Calculated properties

Q: What does r2SCAN+U+rVV10 give for MnCO5 in P1?
A: The average Bader charge of Mn is 1.65 e, the average Bader charge of C is 2.35 e and the average Bader charge of O is -0.80 e.

Task: estimate the r2SCAN result for Re7U4Si6 in Im-3m.
Answer: average Bader charge of U 1.40 e, average Bader charge of Re -0.52 e and average Bader charge of Si -0.33 e

Q: What does r2SCAN give for Al2PtZr in Pnma?
A: The average Bader charge of Zr is 1.43 e, the average Bader charge of Pt is -3.19 e and the average Bader charge of Al is 0.88 e.

Task: estimate the r2SCAN+rVV10 result for ZnHSe in C2/m.
Answer: average Bader charge of Zn 0.81 e, average Bader charge of H -0.01 e and average Bader charge of Se -0.80 e

Task: estimate the r2SCAN result for Ti in Fmmm.
Answer: average Bader charge of Ti 0.00 e

Task: estimate the r2SCAN result for Al3GdCaO7 in P2_1.
Answer: average Bader charge of Ca 1.64 e, average Bader charge of Gd 2.23 e, average Bader charge of Al 2.55 e and average Bader charge of O -1.65 e

Q: What does r2SCAN give for Zn3Nd2Ge6 in Cmcm?
A: The average Bader charge of Nd is 1.49 e, the average Bader charge of Zn is 0.11 e and the average Bader charge of Ge is -0.55 e.

Q: What does r2SCAN+U give for RbK2PuI8 in P-1?
A: The average Bader charge of Rb is 0.88 e, the average Bader charge of K is 0.85 e, the average Bader charge of Pu is 1.86 e and the average Bader charge of I is -0.56 e.

Q: What does r2SCAN+rVV10 give for CuPd2Sr6 in C2/m?
A: The average Bader charge of Sr is 0.98 e, the average Bader charge of Pd is -2.04 e and the average Bader charge of Cu is -1.81 e.

Task: estimate the r2SCAN result for Au5CuLa6 in Immm.
Answer: average Bader charge of La 1.45 e, average Bader charge of Cu -1.08 e and average Bader charge of Au -1.53 e

Q: What does r2SCAN give for Rh6MnW in P4/mmm?
A: The average Bader charge of W is 1.15 e, the average Bader charge of Mn is 0.91 e and the average Bader charge of Rh is -0.34 e.

Task: estimate the r2SCAN+rVV10 result for CaZn2Br6·6H2O in C2/m.
Answer: average Bader charge of Ca 1.70 e, average Bader charge of Zn 1.03 e, average Bader charge of O -1.24 e, average Bader charge of H 0.61 e and average Bader charge of Br -0.60 e

Q: What does r2SCAN give for rhombohedral Nb2PbO6 in R3m?
A: The average Bader charge of Pb is 1.47 e, the average Bader charge of Nb is 2.88 e and the average Bader charge of O is -1.20 e.

Task: estimate the r2SCAN result for In11AgSr in C2/m.
Answer: average Bader charge of Sr 1.42 e, average Bader charge of Ag -0.37 e and average Bader charge of In -0.09 e

Task: estimate the r2SCAN result for Sr2ZnSi in Amm2.
Answer: average Bader charge of Sr 1.29 e, average Bader charge of Zn -0.96 e and average Bader charge of Si -1.62 e

Q: What does r2SCAN give for IrV2N in R3m?
A: The average Bader charge of V is 1.34 e, the average Bader charge of Ir is -0.97 e and the average Bader charge of N is -1.70 e.

Task: estimate the r2SCAN result for SnNi5Pr in P6_3/mmc.
Answer: average Bader charge of Pr 1.47 e, average Bader charge of Ni -0.32 e and average Bader charge of Sn 0.13 e

Q: What does r2SCAN give for Nb2YO5N in P1?
A: The average Bader charge of Y is 2.28 e, the average Bader charge of Nb is 2.75 e, the average Bader charge of O is -1.26 e and the average Bader charge of N is -1.47 e.

Task: estimate the r2SCAN result for ZnOHF in Pnma.
Answer: average Bader charge of Zn 1.45 e, average Bader charge of O -1.28 e, average Bader charge of H 0.61 e and average Bader charge of F -0.79 e

Q: What does r2SCAN give for Co3Sr3N5 in P-1?
A: The average Bader charge of Sr is 1.45 e, the average Bader charge of Co is 1.02 e and the average Bader charge of N is -1.48 e.

Task: estimate the r2SCAN result for Al12CuY4 in Im-3m.
Answer: average Bader charge of Y 1.35 e, average Bader charge of Cu -2.03 e and average Bader charge of Al -0.28 e

Q: What does r2SCAN+rVV10 give for BaAs3 in C2/m?
A: The average Bader charge of Ba is 1.34 e and the average Bader charge of As is -0.45 e.

Task: estimate the r2SCAN result for Pd5InTe in P4/mmm.
Answer: average Bader charge of Pd -0.22 e, average Bader charge of In 0.84 e and average Bader charge of Te 0.26 e

Q: What does r2SCAN give for Sn4RuSc in I4/mcm?
A: The average Bader charge of Sc is 1.47 e, the average Bader charge of Ru is -0.93 e and the average Bader charge of Sn is -0.13 e.

Q: What does r2SCAN give for MoRh4 in I4/m?
A: The average Bader charge of Mo is 1.00 e and the average Bader charge of Rh is -0.25 e.

Q: What does r2SCAN+rVV10 give for BiHSe2O6 in Cc?
A: The average Bader charge of Bi is 2.06 e, the average Bader charge of H is 0.63 e, the average Bader charge of Se is 2.09 e and the average Bader charge of O is -1.15 e.

Q: What does r2SCAN give for PdFeAs in P2_1/m?
A: The average Bader charge of Fe is 0.49 e, the average Bader charge of Pd is -0.12 e and the average Bader charge of As is -0.37 e.

Task: estimate the r2SCAN+rVV10 result for C7H14O6 in C2.
Answer: average Bader charge of C 0.58 e, average Bader charge of H 0.21 e and average Bader charge of O -1.17 e

Task: estimate the r2SCAN result for Nb3Ta10 in P-1.
Answer: average Bader charge of Ta -0.03 e and average Bader charge of Nb 0.09 e

Q: What does r2SCAN+rVV10 give for EuCa2AsCl3 in P4/mmm?
A: The average Bader charge of Ca is 1.51 e, the average Bader charge of Eu is 1.47 e, the average Bader charge of As is -1.96 e and the average Bader charge of Cl is -0.85 e.

Task: estimate the r2SCAN result for TiNiCuZn in F-43m.
Answer: average Bader charge of Ti 1.40 e, average Bader charge of Ni -0.79 e, average Bader charge of Cu -0.56 e and average Bader charge of Zn -0.05 e

Task: estimate the r2SCAN result for GaCoY3 in C2/m.
Answer: average Bader charge of Y 1.31 e, average Bader charge of Co -2.03 e and average Bader charge of Ga -1.89 e